corundum (Al2O3), Pt_{Al}, charge +2, spin 1/2, about C1 symmetry, nucleus: O with 4 Al at 1.84 to 2.05 Å, 3.46 Å from the atom with the most spin | r2SCAN on HSE06 geometries (remark: in a test radical the isotropic part was over 25% off the all-electron value) | isotropic hyperfine parameter a for ¹⁷O: -5.59 MHz | axial component of the ¹⁷O hyperfine tensor, (A∥ − A_iso)/2: -6.25 MHz
monoclinic HfO2 (P21/c), Sn on Hf's site next to Sr on Hf's site, charge -1, spin 1/2, about C1 symmetry, nucleus: O with 3 Hf at 2.05 to 2.12 Å, 2.71 Å from the atom with the most spin | DD-PBE0 on HSE06 geometries (remark: this charge is never the stable one) | isotropic hyperfine parameter a for ¹⁷O: -4.63 MHz | axial component of the ¹⁷O hyperfine tensor, (A∥ − A_iso)/2: -3.81 MHz | ¹⁷O CQ: -0.68 MHz | site spin magnetisation (Voronoi-cell integration): 0.021 electrons